Crystal  Symmetry  System  Method  Remark  Result
orthorhombic Sr$_{5}$InGe$_{2}$  Fmmm  neutral missing In atom, 32-atom cell  r2SCAN meta-GGA  -  density of states within about 0.4 eV of the Fermi energy 0.627 states/eV per atom
tetragonal Cu$_{2}$CdGeTe$_{4}$  I-42m  Bi atom occupying a Te lattice site, 1 in 16  HSE06 hybrid DFT  -  calculated energy gap between occupied and unoccupied states 0.000 eV
BaPd3Ge  Imma  As substituting for Ge, 1 in 6  r2SCAN meta-GGA  -  cell parameter a 5.785 Å; b lattice parameter 9.420 Å; unit-cell edge length c 8.006 Å; ⟨d⟩ from the doped site to its 6 NNs 2.504 Å; change in average atomic volume 0.105 %
monoclinic Nb$_{2}$Sn$_{2}$Te$_{5}$SSe$_{2}$  Cm  -  r2SCAN+D3(BJ)  -  volume 28.4 Å3/atom
triclinic Ga$_{3}$Al$_{3}$PAs$_{5}$  P1  -  DFT-LDA  -  calculated widest band gap in the vicinity of the Fermi level 1.103 eV; calculated energy gap between occupied and unoccupied states 1.103 eV
cubic Li$_{2}$PdSb  F-43m  neutral antisite Pd on the Li sublattice (next to 4 Li and 4 Pd), 32-atom cell  DFT (PBEsol)  -  density of states within about 0.4 eV of the Fermi energy 0.325 states/eV per atom
Ta4Nb4CN3  P3m1  neutral O interstitial, 48-atom cell  HSE06 hybrid DFT  -  density of states within about 0.4 eV of the Fermi energy 0.335 states/eV per atom
monoclinic SrPb$_{2}$O$_{2}$Cl$_{2}$  C2/m  two-dimensional (2D) nanosheet, 1 layer  HISS  -  EA 2.69 eV
monoclinic Y$_{6}$SbTe$_{3}$S$_{2}$  C2/m  neutral missing Y atom (site 1 of 2), 36-atom cell, from the pure elements  DFT-LDA  doubtful: it includes the strain energy of another functional's geometry  defect formation enthalpy ΔH$_{f}$ 1.88 eV
(100)-oriented tetragonal Rh$_{4}$Zn$_{3}$Sb surface  I4/mmm  10.8 Å film  DFT-LDA  -  density of states within about 0.2 eV of the Fermi energy 0.464 states/eV per atom
(010)-oriented monoclinic YHOS surface  P2$_{1}$/m  7.7 Å film  HISS  -  calculated electronic band gap 4.47 eV
(10-10)-oriented hexagonal Pd$_{6}$SnSb$_{2}$ surface  P-62m  19.3 Å film  r2SCAN meta-GGA  -  density of states within about 0.2 eV of the Fermi energy 0.351 states/eV per atom
Zr2Fe3Si  P63/mmc  -  N12  doubtful: it includes the strain energy of another functional's geometry  formation energy -0.61 eV atom⁻¹
MgCd5S6  P3m1  Te substituting for S (site 2 of 6), 1 in 18  r2SCAN meta-GGA  -  cell parameter a 4.166 Å; unit-cell edge length c 20.30 Å; ⟨d⟩ from the doped site to its 4 NNs 2.779 Å; change in average atomic volume 1.890 %
CoSn4  I41/acd  (110) surface, 8.7 Å film  r2SCAN meta-GGA  -  specific surface energy 0.65 J/m²
(100)-oriented tetragonal V$_{7}$Si surface  I4/mmm  6.3 Å film  DFT-LDA  -  work function 5.04 eV
Ir2Rh  I4/mmm  (101) surface, 10.5 Å film  rSCAN  -  calculated electronic band gap 0.00 eV
GaO  -  (110) film, about 9 Å thick, with In for the outermost Ga  r2SCAN meta-GGA  doubtful: a missing or small moment may come from starting with too little spin, or none  density of states within about 0.2 eV of the Fermi energy 0.361 states/eV per atom
YHSe$_{2}$  -  neutral missing Se atom (4-fold site) in a sheet, 32-atom cell, from the pure elements  r2SCAN meta-GGA  -  defect formation enthalpy ΔH$_{f}$ 4.81 eV
(010)-oriented monoclinic Cd$_{4}$HgSeTe$_{4}$ surface  Cm  6.8 Å film  HSE06 hybrid DFT  -  calculated smallest valence-to-conduction band gap at the same k-point 2.062 eV
hexagonal zinc telluride  P6$_{4}$22  Ga atom occupying a Zn lattice site, 1 in 12  DFT (PBEsol)  doubtful  total magnetization of the cell 0.211 Bohr magnetons; highest spin moment of any atom 0.038 Bohr magnetons
YSc2Zn  P4mm  neutral Sc vacancy (4-fold site), 32-atom cell  r2SCAN+SOC  -  density of states within about 0.4 eV of the Fermi energy 1.274 states/eV per atom
(100)-oriented monoclinic CaYAgS$_{3}$ surface  P2$_{1}$/m  21.9 Å film  HSE06 hybrid DFT  -  ionization energy 6.04 eV
monoclinic Zr$_{6}$SiGe$_{5}$  C2  -  mBEEF  doubtful: it includes the strain energy of another functional's geometry  formation energy -0.87 eV atom⁻¹
YAlO3  Pnma  Pb substituting for Y, 1 in 8  DFT (PBEsol)  -  calculated widest band gap in the vicinity of the Fermi level 4.080 eV; calculated energy gap between occupied and unoccupied states 0.047 eV
LiNbO2  P63/mmc  V substituting for Nb, 1 in 8  MS0  -  calculated widest band gap in the vicinity of the Fermi level 1.402 eV; calculated energy gap between occupied and unoccupied states 1.402 eV
La2Pt3NiIn2  P3m1  (11-20) surface, 9.1 Å film  DFT (PBEsol)  -  specific surface energy 1.16 J/m²
rhombohedral Sc$_{4}$Rh$_{2}$CoPd  R-3m  -  PET-OMat-S (machine-learned potential)  -  compression modulus 121 GPa
orthorhombic CZSiS  Pmn2$_{1}$  Re atom occupying a Si lattice site, 1 in 4  HSE06 hybrid DFT  -  cell parameter a 7.408 Å; b lattice parameter 6.487 Å; unit-cell edge length c 6.169 Å; ⟨d⟩ from the doped site to its 4 NNs 2.249 Å; change in average atomic volume 1.109 %
orthorhombic V$_{2}$AuS$_{4}$  Imm2  -  HSE12s  -  density of states within about 0.2 eV of the Fermi energy 0.548 states/eV per atom
Ti5V7  P-3m1  -  r2SCAN meta-GGA  -  formation energy 0.12 eV atom⁻¹
tetragonal CaRhAsF  P4/nmm  -  DFT (PBEsol)  without LO-TO splitting  highest-frequency Γ mode without LO–TO splitting 299 cm-1